First-principles data

When SrCu (P63/mmc) is calculated with HISS (remark: doubtful), the D(E) averaged from about 0.4 eV below to about 0.4 eV above EF is 0.442 states/eV per atom.
When a Sc dopant on a Ti site (Sc(Ti)) in MgTiCu4In2 (P4/mmm) (1 in 4) is calculated with DFT-HSE06, the D(E) averaged from about 0.4 eV below to about 0.4 eV above EF is 0.270 states/eV per atom.